Calculated properties

- In2SnGeS4 [P2/m]: PET-OMat-S (machine-learned potential) Voigt–Reuss–Hill shear modulus 20.62 GPa, modulus of elasticity (Hill average) 55.23 GPa, VRH Poisson's ratio 0.339, vL (polycrystal) 4.117 km/s, S-wave velocity of the polycrystalline material 2.031 km/s, Debye temperature (elastic) 239.4 K
- cubic Tl6Zr [Fm-3m, cubic], at the lattice parameters of ZrIn6: PET-MAD-S 1.6 (machine-learned potential) Voigt–Reuss–Hill shear modulus 26.40 GPa, modulus of elasticity (Hill average) 70.29 GPa, elastic stiffness coefficient c11 93.11 GPa, elastic stiffness coefficient c12 57.48 GPa, elastic stiffness coefficient c44 34.37 GPa, VRH Poisson's ratio 0.331
- cubic CdCsCl3: MACE-MPA-0 (machine-learned potential) Voigt–Reuss–Hill shear modulus 13.37 GPa, modulus of elasticity (Hill average) 34.28 GPa, elastic stiffness coefficient c11 46.14 GPa, elastic stiffness coefficient c12 16.19 GPa, elastic stiffness coefficient c44 12.40 GPa, VRH Poisson's ratio 0.282
- rhombohedral ordered HfGa0.5Al1.5 [R-3m, rhombohedral]: r²SCAN Voigt–Reuss–Hill shear modulus 102.3 GPa, modulus of elasticity (Hill average) 242.3 GPa, elastic stiffness coefficient c11 262.5 GPa, elastic stiffness coefficient c12 58.48 GPa, elastic stiffness coefficient c13 62.18 GPa, elastic stiffness coefficient c33 259.9 GPa
- tetragonal CO2 [P42/mnm, tetragonal]: PET-OMAD-S+D3(BJ) (machine-learned potential) Voigt–Reuss–Hill shear modulus 3.25 GPa, modulus of elasticity (Hill average) 8.13 GPa, elastic stiffness coefficient c11 7.21 GPa, elastic stiffness coefficient c12 3.17 GPa, elastic stiffness coefficient c13 5.88 GPa, elastic stiffness coefficient c33 9.12 GPa [experiment: CO2 (solid, Pa-3): Young's modulus = 13.12 GPa (80 K)]
- tetragonal Nb4Ge3 [I4/mmm, tetragonal]: PET-OMat-S (machine-learned potential) Voigt–Reuss–Hill shear modulus 68.93 GPa, modulus of elasticity (Hill average) 179.9 GPa, elastic stiffness coefficient c11 231.8 GPa, elastic stiffness coefficient c12 105.9 GPa, elastic stiffness coefficient c13 101.0 GPa, elastic stiffness coefficient c33 315.2 GPa
- tetragonal AlCu2Nb [P4/mmm, tetragonal]: GGA-PBEsol Voigt–Reuss–Hill shear modulus 62.83 GPa, modulus of elasticity (Hill average) 166.7 GPa, elastic stiffness coefficient c11 199.4 GPa, elastic stiffness coefficient c12 146.9 GPa, elastic stiffness coefficient c13 138.2 GPa, elastic stiffness coefficient c33 194.8 GPa
- rhombohedral AuPt2NiSc4 [R-3m, rhombohedral]: PET-OMat-S (machine-learned potential) Voigt–Reuss–Hill shear modulus 37.52 GPa, modulus of elasticity (Hill average) 101.6 GPa, elastic stiffness coefficient c11 178.3 GPa, elastic stiffness coefficient c12 95.03 GPa, elastic stiffness coefficient c13 84.43 GPa, elastic stiffness coefficient c33 163.8 GPa
- trigonal CuNiBa6 [P-31c, trigonal]: PET-OMat-S (machine-learned potential) Voigt–Reuss–Hill shear modulus 6.67 GPa, modulus of elasticity (Hill average) 16.87 GPa, elastic stiffness coefficient c11 21.04 GPa, elastic stiffness coefficient c12 8.31 GPa, elastic stiffness coefficient c13 6.41 GPa, elastic stiffness coefficient c33 23.21 GPa
- orthorhombic Zn5Au2Y [Immm, orthorhombic]: PET-OMAD-S (machine-learned potential) Voigt–Reuss–Hill shear modulus 29.58 GPa, modulus of elasticity (Hill average) 80.46 GPa, VRH Poisson's ratio 0.360, vL (polycrystal) 3.721 km/s, S-wave velocity of the polycrystalline material 1.741 km/s, Debye temperature (elastic) 226.0 K
- rhombohedral Hf3Sc5As8 [R-3m, rhombohedral]: SevenNet-l3i5 (machine-learned potential) Voigt–Reuss–Hill shear modulus 42.09 GPa, modulus of elasticity (Hill average) 109.7 GPa, elastic stiffness coefficient c11 147.3 GPa, elastic stiffness coefficient c12 63.08 GPa, elastic stiffness coefficient c13 67.77 GPa, elastic stiffness coefficient c33 140.7 GPa
- Sr2Ag2CoO2Se2 [I4/mmm]: PET-OMat-S (machine-learned potential) Voigt–Reuss–Hill shear modulus 32.58 GPa, modulus of elasticity (Hill average) 83.93 GPa, elastic stiffness coefficient c11 126.2 GPa, elastic stiffness coefficient c12 71.76 GPa, elastic stiffness coefficient c13 42.34 GPa, elastic stiffness coefficient c33 71.06 GPa
- hexagonal PdCuNi10 [P-6m2, hexagonal]: MACE-MPA-0 (machine-learned potential) Voigt–Reuss–Hill shear modulus 76.12 GPa, modulus of elasticity (Hill average) 201.2 GPa, elastic stiffness coefficient c11 308.7 GPa, elastic stiffness coefficient c12 158.1 GPa, elastic stiffness coefficient c13 107.2 GPa, elastic stiffness coefficient c33 329.2 GPa
- trigonal Mg5Hg3S7Se [P3m1, trigonal]: PET-MAD-S 1.6 (machine-learned potential) Voigt–Reuss–Hill shear modulus 17.24 GPa, modulus of elasticity (Hill average) 46.83 GPa, elastic stiffness coefficient c11 78.46 GPa, elastic stiffness coefficient c12 47.14 GPa, elastic stiffness coefficient c13 37.69 GPa, elastic stiffness coefficient c33 93.10 GPa
- tetragonal HfZr4C4 [I4/m, tetragonal]: PET-OMAD-S (machine-learned potential) Voigt–Reuss–Hill shear modulus 122.3 GPa, modulus of elasticity (Hill average) 297.3 GPa, elastic stiffness coefficient c11 349.2 GPa, elastic stiffness coefficient c12 77.23 GPa, elastic stiffness coefficient c13 79.30 GPa, elastic stiffness coefficient c33 401.6 GPa
- rhombohedral Sn2MgP2 [R-3m, rhombohedral]: PET-MAD-S 1.6 (machine-learned potential) Voigt–Reuss–Hill shear modulus 29.24 GPa, modulus of elasticity (Hill average) 71.40 GPa, elastic stiffness coefficient c11 102.2 GPa, elastic stiffness coefficient c12 28.74 GPa, elastic stiffness coefficient c13 25.20 GPa, elastic stiffness coefficient c33 47.82 GPa